Simulation summary

corundum (Al2O3), V_O–N_O center, charge 0, spin 1/2, about C1 symmetry, nucleus: Al with 5 O at 1.87 to 2.04 Å and 1 N at 1.88 Å, 5.76 Å from the atom with the most spin by r2SCAN on HSE06 geometries → quadrupole coupling eQVzz/h of ²⁷Al -6.91 MHz, net spin on the atom (in its Voronoi cell) 0.009 electrons
AlN, N_Al, charge -1, spin 1/2, about Cs symmetry, nucleus: Al with 4 N at 1.85 to 1.92 Å, 2.98 Å from the atom with the most spin, mean of 2 alike by DD-PBE0 on HSE06 geometries → quadrupole coupling eQVzz/h of ²⁷Al 5.91 MHz, net spin on the atom (in its Voronoi cell) 0.005 electrons